| formula | case | method | remark | segregation energy, E_seg, with respect to the most stable bulk site in Rh (negative for attraction) [eV] |
|---|---|---|---|---|
| B diffusion along the coincidence interface of Rh(111) with bcc Ta(110) | CSL-type match of 6:5 surface cells, in-plane rotation 19.5°, Ta strain -0.4% and -2.4% | RPBE | the same calculation in r2SCAN missed its lab check; an idealized interface | -0.25 |